| formula | space group | method | width of the hyperbolic frequency range [eV] | mean ε2 over 800–2500 nm (interband only, no Drude term) |
|---|---|---|---|---|
| Y3Ag4Zn2 | C2/m | DFT (r2SCAN) | 0.00 | 44 |
| Y3Rh2Al9 | Immm | DFT (r2SCAN) | 0.00 | 33 |
| Nb6MoCr | I4/mmm | DFT (r2SCAN) | 0.00 | 46 |
| BaSc4Zn5 | P4/mmm | DFT (r2SCAN) | 0.00 | 22 |
| Ca2Pd2Sn | Fdd2 | DFT (r2SCAN) | 0.00 | 45 |
| ordered In3.75Ga0.25Sn | P4/mmm | DFT (r2SCAN) | 0.00 | 53 |
| Sr3Au2In | P4/mmm | DFT (r2SCAN) | 0.00 | 24 |
| TmCuSn | P63/mmc | DFT (r2SCAN) | 0.21 | 30 |
| Ca2Pt3GaSi4 | P-4m2 | DFT (r2SCAN) | 0.00 | 30 |
| YNi2GeSi | I4mm | DFT (r2SCAN) | 0.00 | 26 |
| LaAl2Ge2 | P-3m1 | DFT (r2SCAN) | 0.33 | 13 |
| Y2Pt3GaAl4 | P-4m2 | DFT (r2SCAN) | 0.00 | 35 |